First-principles data

Crystal	System	Method	Remark	Result
non-crystalline In–Ga–Zn oxide with [In]:[Ga]:[Zn] = 4:1:1	O atom (bonded to 3 In and 1 Zn; 2.72 Å from the defect) at an O vacancy (charge +2; the missing O was bonded to 3 In and 1 Ga; nearest metals In at 2.2 Å, Ga at 2.2 Å, In at 2.4 Å, In at 2.7 Å and Zn at 3.0 Å)	HSE06 on r2SCAN geometries	such values missed their lab check; a learned potential made the glass; includes a lasting rearrangement of the glass	electric quadrupole coupling constant C_Q of the O-17 nucleus 3.06 MHz
InGaZnO4 in the amorphous phase	O atom (bonded to 1 In, 1 Ga and 1 Zn; 3.74 Å from the defect) at an O vacancy (charge +2; the missing O was bonded to 1 In and 3 Zn; nearest metals Zn at 2.2 Å, In at 2.2 Å, Zn at 2.4 Å, Zn at 2.5 Å and Zn at 3.3 Å)	HSE06 on r2SCAN geometries	such values missed their lab check; a learned potential made the glass	electric quadrupole coupling constant C_Q of the O-17 nucleus 4.75 MHz
non-crystalline In–Ga–Zn oxide with [In]:[Ga]:[Zn] = 2:1:2	O atom (bonded to 2 In and 2 Zn; 3.14 Å from the defect) at interstitial H (charge +1; as a hydroxyl; nearest metals Ga at 2.4 Å, In at 2.4 Å, In at 2.7 Å, Zn at 2.8 Å and Zn at 3.0 Å)	r²SCAN	such values missed their lab check; a learned potential made the glass	electric quadrupole coupling constant C_Q of the O-17 nucleus 3.51 MHz; quadrupole asymmetry parameter η 0.61
In2O3 in the amorphous phase	O atom (bonded to 4 In at 2.11 to 2.35 Å), pristine structure from quench run 4	r²SCAN	such values missed their lab check; a learned potential made the glass	electric quadrupole coupling constant C_Q of the O-17 nucleus 3.12 MHz; quadrupole asymmetry parameter η 0.62
non-crystalline In-Zn oxide of metal composition In:Zn = 1:3	O atom (bonded to 4 Zn at 1.94 to 2.15 Å), pristine structure from quench run 2	LAK on r2SCAN geometries	such values missed their lab check; a learned potential made the glass	electric quadrupole coupling constant C_Q of the O-17 nucleus -1.70 MHz
non-crystalline In–Ga–Zn oxide with [In]:[Ga]:[Zn] = 3:2:1	O atom (bonded to 1 In, 1 Ga and 1 Zn; 2.40 Å from the defect) at interstitial H (charge +1; as a hydroxyl; nearest metals Ga at 2.4 Å, Zn at 2.5 Å, Ga at 3.1 Å, In at 3.2 Å and Zn at 3.7 Å)	r²SCAN	such values missed their lab check; a learned potential made the glass	electric quadrupole coupling constant C_Q of the O-17 nucleus 3.15 MHz; quadrupole asymmetry parameter η 0.76
amorphous In-Ga-Zn oxide (In:Ga:Zn = 1:3:6)	O atom (bonded to 1 In, 1 Ga and 2 Zn; 2.59 Å from the defect) at an O vacancy holding one H (charge -1; as H on metal; the missing O was bonded to 1 Ga and 3 Zn; nearest metals Ga at 1.7 Å, Zn at 2.0 Å, Zn at 2.7 Å, Zn at 3.1 Å and Zn at 3.2 Å)	HSE06 on r2SCAN geometries	such values missed their lab check; a learned potential made the glass; it may ionize in a larger cell; metals trap two of the electrons, and in HSE06 such forms are almost never as stable as charge +1; the sign means little, as η is near 1	electric quadrupole coupling constant C_Q of the O-17 nucleus -2.99 MHz
amorphous In-Ga-Zn oxide (In:Ga:Zn = 2:3:1)	O atom (bonded to 2 In, 1 Ga and 1 Zn at 1.83 to 2.46 Å), defect-free, quenched sample 1	r²SCAN	such values missed their lab check; a learned potential made the glass; the sign means little, as η is near 1	electric quadrupole coupling constant C_Q of the O-17 nucleus 3.25 MHz; quadrupole asymmetry parameter η 0.95